DFT results

crystal & space group & functional & energy relative to the bcc structure [meV/atom] \\
\hline
hexagonal Na (sodium) & P6$_3$/mmc, hexagonal & PET-OMAD-S (machine-learned potential) & -1.00 \\